According to r²SCAN, a neutral silver-on-selenium antisite defect ($\mathrm{Ag_{Se}}$) in tetragonal AgAlGeSe$_{4}$ (I-4) (35-atom cell) has a mean outward shift of the defect site's first shell of neighbours of -0.352 Å and a largest shift of a host atom of 0.755 Å.
At the r²SCAN level, a neutral vacancy on the arsenic sublattice ($\mathrm{V_{As}}$) (site 1 of 3) in tetragonal Ba$_{2}$AgCu$_{3}$As$_{4}$ (P-4m2) (30-atom cell) shows a mean outward shift of the defect site's first shell of neighbours of 0.176 Å and a largest shift of a host atom of 0.184 Å.
According to PBEsol, a neutral vacancy on the manganese sublattice ($\mathrm{V_{Mn}}$) in cubic Ba$_{2}$UMnO$_{6}$ (Fm-3m) (40-atom cell) has a mean outward shift of the defect site's first shell of neighbours of 0.161 Å and a largest shift of a host atom of 0.161 Å.
At the PBEsol level, a neutral vacancy on the antimony sublattice ($\mathrm{V_{Sb}}$) in monoclinic Au$_{7}$AgSn$_{2}$Sb$_{2}$ (C2/m) (24-atom cell) shows a mean outward shift of the defect site's first shell of neighbours of -0.019 Å and a largest shift of a host atom of 0.099 Å.